* orthorhombic LiHTe in Pmc2_1, +2.25% biaxial strain parallel to (100), zero out-of-plane strain: PBEsol average nearest-neighbor distance ⟨d_NN⟩ 2.066 Å, distance from lithium to the closest atom in its first coordination shell 2.833 Å, longest Li–X distance (X = first-shell neighbor) 2.842 Å
* Na3VTe4 in P-43m, on the lattice of Ag3VTe4: HSE06 average nearest-neighbor distance ⟨d_NN⟩ 2.605 Å, average distance from the Na site to its 4 nearest neighbors 2.731 Å
* tetragonal BaAg2SbSi in I4mm, lattice parameters set to BaAg2GeSi values: r²SCAN average nearest-neighbor distance ⟨d_NN⟩ 2.722 Å, average distance from the Sb site to its 5 nearest neighbors 2.755 Å
* cubic LuRu in Pm-3m, lattice parameters set to ScRu values: r²SCAN average nearest-neighbor distance ⟨d_NN⟩ 2.771 Å, average distance from the Lu site to its 8 nearest neighbors 2.771 Å
* tetragonal BaMgCu in P4/nmm, lattice parameters set to BaMgAu values: r²SCAN average nearest-neighbor distance ⟨d_NN⟩ 2.972 Å, average distance from the Cu site to its 4 nearest neighbors 2.742 Å
* rhombohedral CuO in R3m, +2.4% biaxial strain parallel to (0001), zero out-of-plane strain: r²SCAN average nearest-neighbor distance ⟨d_NN⟩ 1.952 Å, distance from oxygen to the closest atom in its first coordination shell 1.951 Å, longest O–X distance (X = first-shell neighbor) 1.974 Å
* monoclinic SnGe3Se3Te in Pm, strained +1.12% in shear between [010] and [100]: r2SCAN+rVV10 average nearest-neighbor distance ⟨d_NN⟩ 2.620 Å, distance from tin to the closest atom in its first coordination shell 2.783 Å, longest Sn–X distance (X = first-shell neighbor) 2.909 Å
* Pt6Te5S in R32, on the lattice of Pd6Te5S: PBEsol average nearest-neighbor distance ⟨d_NN⟩ 2.697 Å, average distance from the Pt site to its 8 nearest neighbors 2.758 Å
* Mg2AsBiO6 in R3, on the lattice of Mg2ScBiO6: r²SCAN average nearest-neighbor distance ⟨d_NN⟩ 1.941 Å, average distance from the As site to its 6 nearest neighbors 1.871 Å
* TlInSe in C2/m, +1.5% biaxial strain in the (001) plane, other dimensions held: r²SCAN average nearest-neighbor distance ⟨d_NN⟩ 2.903 Å, distance from thallium to the closest atom in its first coordination shell 3.060 Å, longest Tl–X distance (X = first-shell neighbor) 3.543 Å
* hexagonal SmAgPb in P6_3mc, strained +2.25% in shear between [1-100] and [0001]: PBEsol average nearest-neighbor distance ⟨d_NN⟩ 2.969 Å, distance from lead to the closest atom in its first coordination shell 2.849 Å, longest Pb–X distance (X = first-shell neighbor) 3.512 Å
* tetragonal SnHgZn2S4 in I-42m, -3% biaxial strain parallel to (001), zero out-of-plane strain: HSE06 average nearest-neighbor distance ⟨d_NN⟩ 2.403 Å, distance from zinc to the closest atom in its first coordination shell 2.330 Å, longest Zn–X distance (X = first-shell neighbor) 2.330 Å